Simulation summary

PBEsol gives TiPbBa2O6 (space group #225) an average ε∞ of 6.086, a directionally averaged long-wavelength refractive index of 2.467, a linear birefringence (e-ray index minus o-ray index) of 0.000 and a lowest Γ-point phonon frequency excluding acoustic modes (imaginary reported as negative) of 42.51 1/cm.
MACE-MPA-0 (machine-learned potential) gives Ca2Ir4InGe3 (space group P-4m2) a polycrystalline shear modulus in the Voigt-Reuss-Hill approximation of 31.63 GPa, an aggregate Young's modulus Y (VRH) of 87.12 GPa, an elastic constant C11 of 145.1 GPa, an elastic constant C12 of 91.24 GPa, an elastic constant C13 of 108.3 GPa and an elastic constant C33 of 173.0 GPa.
PBEsol gives CaC2 (space group #139) an ε(0) of 10.0.
r2SCAN+SOC predicts that MoV7 (space group #123) has an average volume per atom of 13.5 Å^3/atom.
PBEsol+U predicts that AuScO2 (space group R-3m) has an average volume per atom of 13.5 Å^3/atom.
PET-OMat-S (machine-learned potential) gives Cr2PdTe6 (space group P-31m) (at 8 GPa) an average volume per atom of 22.6 Å^3/atom.
MACE-MPA-0 (machine-learned potential) predicts that Cu2CdSnTe4 (space group I-42m) (-2.4% biaxial strain in the (110) plane) has an average volume per atom of 30.4 Å^3/atom.
PBEsol predicts that WNb2VSi4 (space group #47) (P = 12 GPa) has a mean density of states in a window of roughly ±0.2 eV centred on EF of 0.576 states/eV per atom.